Formula & Space group & Method & Calculated minimum direct energy gap [eV] \\
\hline
HfSn2SSe5 & P3m1 & HSE06+D3 & 1.744 \\